Computed values

Task: estimate the PBEsol result for a (010)-oriented surface of RuNiGe$_{2}$ (ruthenium nickel germanide) (Pmc2$_{1}$, No. 26) (12.3 Å film).
Answer: near-Fermi-level density of states (DOS, window half-width ≈ 0.2 eV) 0.508 states/eV per atom